First-principles data

1. amorphous Ga-Zn oxide (Ga:Zn = 5:1), O atom (neighbours Ga at 1.84 Å (which has 4 O), Ga at 1.94 Å (3 O), Ga at 1.98 Å (3 O); 2.49 Å from the defect) at an O vacancy with one H 2.0 Å away (charge -1; as H on metal; the missing O was bonded to 3 Ga; the metals nearest to the vacant site are Ga at 1.2 Å, Ga at 1.5 Å, Ga at 2.9 Å, Ga at 3.3 Å and Ga at 3.5 Å): HSE06 on r²SCAN geometries (remark: such values missed their lab check; a learned potential made the glass; metals trap two of the electrons; includes a lasting rearrangement of the glass) quadrupole coupling C_Q of ¹⁷O 6.07 MHz, field-gradient asymmetry η 0.48
2. amorphous phase of In-Ga-Zn-O with 1:2:1 cation stoichiometry, O atom (bonded to 1 In and 2 Ga at 1.84 to 2.41 Å), defect-free, melt-quenched sample 5: DFT (r2SCAN) (remark: such values missed their lab check; a learned potential made the glass) quadrupole coupling C_Q of ¹⁷O 5.45 MHz, field-gradient asymmetry η 0.85
3. amorphous phase of In-Ga-Zn-O with 2:1:1 cation stoichiometry, O atom (bonded to 4 In; 2.25 Å from the defect) at interstitial H (charge -1; as H on metal; nearest metals In at 1.8 Å, In at 2.1 Å, In at 2.8 Å, Ga at 3.1 Å and In at 3.2 Å): LAK on r²SCAN geometries (remark: such values missed their lab check; a learned potential made the glass; usually not the lowest form at this charge) quadrupole coupling C_Q of ¹⁷O 2.00 MHz
4. amorphous ternary oxide containing indium and gallium in a mole ratio of 1 to 1, O atom (bonded to 1 In and 2 Ga at 1.86 to 2.33 Å), defect-free, melt-quenched sample 6: HSE06 on r²SCAN geometries (remark: such values missed their lab check; a learned potential made the glass) quadrupole coupling C_Q of ¹⁷O 5.29 MHz